We ran SevenNet-0 (machine-learned potential) on Pb4Sn3Te7 (R3m) and found that its average volume per atom is 34.3 Å^3/atom.
We ran PET-OMat-S (machine-learned potential) on Cu2Ag (C2/m) (remark: without LO-TO splitting) and found that its highest phonon wavenumber at q = 0 (without LO–TO splitting) is 223 cm^-1.
When Pt2PdSe6 (P-31m) (P-31m order with 67% unlike pairs) is calculated with rVV10, the electronic DOS in a window of about ±0.4 eV centered on the Fermi energy is 0.337 states/eV per atom.
We ran DFT-PBEsol on Sr3Pd3Ga2Sn (Imm2) and found that its ΔEf is -0.64 eV atom⁻¹.
When MgV2O5 (Cmcm) (+1.2% uniaxial strain along [001]) is calculated with PBEsol+DMFT, the maximum long-time d-shell magnetic moment in the paramagnetic phase is 1.020 Bohr magnetons and the largest unscreened (instantaneous) d-shell local moment is 1.593 Bohr magnetons.
When RuRh2In3 (I4/mmm) (+2.25% biaxial strain in the (001) plane, other dimensions held) is calculated with TM, the electronic DOS in a window of about ±0.4 eV centered on the Fermi energy is 0.365 states/eV per atom.
When MnFe2Zn3 (Cmmm) is calculated with PET-OMat-S (machine-learned potential), the bulk modulus K is 104 GPa.
When V6NO (R-3) is calculated with DFT-PBEsol (remark: doubtful: the cell is unstable against strain in DFT), the second-order elastic constant C11 is 252.0 GPa, the second-order elastic constant C12 is 268.2 GPa, the second-order elastic constant C13 is 166.2 GPa, the second-order elastic constant C33 is 386.3 GPa and the second-order elastic constant C44 is -30.92 GPa.
When MgLaIrGe2 (F222) (I-4m2 order) is calculated with optPBE-vdW, the electronic DOS in a window of about ±0.4 eV centered on the Fermi energy is 0.508 states/eV per atom.
We ran DFT-PBEsol on La2YScO6 (P-6m2) and found that its calculated minimum direct band gap is 1.591 eV.
When CoCu (Pm-3m) is calculated with r²SCAN+SOC, the net spin moment is 0.87 Bohr magnetons per atom.
We ran DFT-PBEsol on Na2MnSnSe4 (I-4) (-2.4% uniaxial strain along [001]) and found that its length of lattice vector a is 6.881 Å, its cell parameter along the c axis is 9.412 Å, its theoretical density is 3.991 g/cc, its average nearest-neighbor distance ⟨dNN⟩ is 2.591 Å, its shortest Se–neighbor distance in the first coordination shell is 2.464 Å and its longest Se bond length in the first coordination shell is 3.003 Å.